Simulation summary

Within HSE06 on r2SCAN geometries, an In atom (bonded to 6 O; 2.85 Å from the defect) at interstitial H (charge -1; as a hydroxyl; nearest metals Ga at 2.6 Å, Zn at 2.6 Å, Zn at 2.8 Å, In at 2.9 Å and In at 3.1 Å) in amorphous InGaZnO4 (remark: such values missed their lab check, which had only other elements; a learned potential made the glass; metals trap two of the electrons, and in HSE06 such forms are almost never as stable as charge +1) is found to have a ¹¹⁵In nuclear quadrupole coupling constant (C_Q) of 171 MHz.